Calculated properties

r2SCAN meta-GGA gives FeGe3Mn4 (P-31m) a heat of formation of -0.18 eV atom⁻¹.

r2SCAN meta-GGA predicts that Ba2NbO6Zr (P-3) has a heat of formation of -3.25 eV atom⁻¹.

r2SCAN meta-GGA gives As3BiPdTe8Zr8 (R-3m) a heat of formation of -1.02 eV atom⁻¹.

r2SCAN+rVV10 gives GdCuCd7Zn7Te8Se8 (Cm) a heat of formation of -0.68 eV atom⁻¹.